{"formula": "(101)-oriented alpha-cristobalite SiO2 with 4.9 Q3 Si-OH surface sites per nm²", "case": "band of the O-H stretch of hydrogen-bonded OH bonded to Hf and Si (one mode per cell) at the reacting site after the step O-H* + HfBr4 → O-HfBr3* + HBr, cell area 1.6 nm²", "xc": "r2SCAN+rVV10", "remark": "the product may have lower forms", "average length of the bonds undergoing the stretching vibration [angstrom]": 0.979, "Cartesian interatomic force constant along the bond [eV/Å²]": 42.4, "length of the H···O hydrogen bond [angstrom]": 2.11}
{"formula": "bare (0001) surface of α-Al2O3", "case": "I atom (bonded to Al of the surface; one of 2 alike) of reacted SiH2I2 (split into SiH (on O), H (on Al) and 2 × I (on Al)), 0.73 nm⁻² coverage", "xc": "r2SCAN ΔSCF on r2SCAN+rVV10 geometries", "remark": "its lab check passed, but had no case like this; other products may be lower", "binding energy Eb of the iodine 3d5/2 level with respect to the vacuum level of the surface without adsorbates (calibrated to one measured line) [eV]": 623.64}
{"formula": "brookite-phase TiO2 with 4 of the Ti sites in 8 formula units occupied by Si", "case": "single quasirandom atomic arrangement, relaxed to σij = 0", "xc": "r2SCAN+rVV10", "remark": "this method missed its lab check; these methods wrongly put other TiO2 phases below rutile; the brookite cell's phonons weren't tested", "relative phase energy E − E(rutile) [meV per formula unit]": 13.1}
{"formula": "a-InGaZnO4 model prepared by cooling at 3 K/ps", "case": "In atom (bonded to 5 O; to 6 O without the defect; 2.53 Å from the defect) at an O vacancy (charge 0; the missing O was bonded to 1 In, 1 Ga and 2 Zn; nearest metals Ga at 1.6 Å, Zn at 1.9 Å, Zn at 2.5 Å, In at 2.5 Å and Ga at 3.5 Å)", "xc": "r²SCAN", "remark": "not checked against measurements; a learned potential made the glass; with the core hole its sign may differ", "In 1s binding energy shift without final-state effects, relative to the In average in the defect-free film [eV]": 0.77, "initial-state In 1s core-level shift (CLS) from the same atom's binding energy in the pristine structure [eV]": 0.23}